Task: estimate the HSE result for tetragonal HfO₂ (P42/nmc) whose cation sites are 12.5% La and 6.25% Ti and whose O sites are 3.12% vacant for charge compensation (fully relaxed, single Hf₂₆La₄Ti₂O₆₂ SQS) (remark: not checked against measurements; the tetragonal cell is distorted, and is tetragonal only on average).
Answer: average ion-clamped dielectric constant ε∞ 4.41

Q: What does r²SCAN+rVV10 give for tetragonal (P42/nmc) Hf0.5Zr0.5O2 with Ce on 12.5% of the cation sites (clamped to the polar phase's (001) plane at 0% biaxial strain, in its own lowest orientation, one quasi-random Hf14Zr14Ce4O64 cell) (remark: not checked against measurements)?
A: The average ion-clamped dielectric constant ε∞ is 5.19.

Task: estimate the r²SCAN+rVV10 result for tetragonal (P42/nmc) Hf₀.₅Zr₀.₅O₂:In with In at a cation-site fraction of 18.8% and compensating V_O at an O-site fraction of 4.69% (fully relaxed, single Hf₁₃Zr₁₃In₆O₆₁ SQS) (remark: not checked against measurements; the tetragonal cell is distorted, and is tetragonal only on average; nearer to cubic than to tetragonal).
Answer: average ion-clamped dielectric constant ε∞ 4.81

Q: What does r²SCAN give for m-ZrO₂ (space group P21/c) with substitutional Y at 6.25% and Ga at 6.25% of cation sites plus charge-compensating vacancies at 3.12% of O sites (fully relaxed, single Zr₂₈Y₂Ga₂O₆₂ SQS) (remark: not checked against measurements)?
A: The average ion-clamped dielectric constant ε∞ is 4.69.

Task: estimate the DFT-LDA result for (Sc, Nb)-codoped t-HfO₂ (P42/nmc) with dopants on 6.25% and 6.25% of cation sites, respectively (fully relaxed, single Hf₂₈Sc₂Nb₂O₆₄ SQS) (remark: not checked against measurements; the tetragonal cell is distorted, and is tetragonal only on average; the cell is held, and may deform if free).
Answer: average ion-clamped dielectric constant ε∞ 5.29

Task: estimate the HSE result for Pb-doped monoclinic Hf₀.₅Zr₀.₅O₂ (P21/c) with Pb on 9.38% of cation sites and charge-compensating vacancies on 4.69% of O sites (fully relaxed, single Zr₁₅Hf₁₄Pb₃O₆₁ SQS) (remark: not checked against measurements).
Answer: average ion-clamped dielectric constant ε∞ 4.52

Task: estimate the r²SCAN+rVV10 result for tetragonal (P42/nmc) HfO₂:Co with Co at a cation-site fraction of 6.25% and compensating V_O at an O-site fraction of 3.12% (fully relaxed, single Hf₃₀Co₂O₆₂ SQS) (remark: not checked against measurements; the tetragonal cell is distorted, and is tetragonal only on average).
Answer: average ion-clamped dielectric constant ε∞ 4.71

Task: estimate the GGA-PBEsol result for tetragonal (P42/nmc) ZrO2 with Ga on 6.25% of the cation sites and compensating vacancies on 1.56% of the O sites (clamped to the polar phase's (001) plane at -3% biaxial strain, in its own lowest orientation, one quasi-random Zr30Ga2O63 cell) (remark: not checked against measurements).
Answer: average ion-clamped dielectric constant ε∞ 5.48

Q: What does HSE give for polar orthorhombic (Pca21) Hf0.5Zr0.5O2 with Ce on 6.25% of the cation sites (stress-free, one quasi-random Hf15Zr15Ce2O64 cell) (remark: not checked against measurements)?
A: The average ion-clamped dielectric constant ε∞ is 4.62.

Task: estimate the GGA-PBEsol result for Pca2₁ Hf₀.₅Zr₀.₅O₂ with Al on 6.25% and Ta on 6.25% of the cation sites (fully relaxed, single Hf₁₄Zr₁₄Al₂Ta₂O₆₄ SQS) (remark: not checked against measurements).
Answer: average ion-clamped dielectric constant ε∞ 5.30

Task: estimate the r²SCAN result for tetragonal (P42/nmc) Hf₀.₅Zr₀.₅O₂:Cd with Cd at a cation-site fraction of 9.38% and compensating V_O at an O-site fraction of 4.69% (fully relaxed, single Zr₁₅Hf₁₄Cd₃O₆₁ SQS) (remark: not checked against measurements; the tetragonal cell is distorted, and is tetragonal only on average; the cell is held, and may deform if free).
Answer: average ion-clamped dielectric constant ε∞ 4.82

Q: What does GGA-PBEsol give for Fe-doped monoclinic Hf₀.₅Zr₀.₅O₂ (P21/c) with Fe on 6.25% of cation sites and charge-compensating vacancies on 1.56% of O sites (fully relaxed, single Hf₁₅Zr₁₅Fe₂O₆₃ SQS) (remark: not checked against measurements)?
A: The average ion-clamped dielectric constant ε∞ is 5.28.